Computed values

Hf4Co2In5 (Pbam), (100) surface by the study of adsorption in HSE06+D4 (starting from r2SCAN's structures) → O adsorption energy (HSE06+D4) -2.607 eV